crystal; space group; case; functional; remark; result
RuTi; Pm-3m; Li on the Ru site; r2SCAN; not checked against measurements; defect formation energy of dissolved Li, chemical potentials fixed by bulk Li and bulk Ru 2.07 eV
molybdenum monocarbide; P-6m2; Pd on the C site; optB86b-vdW on r2SCAN geometries; not checked against measurements; Pd impurity formation energy, referenced to bulk Pd and diamond 6.79 eV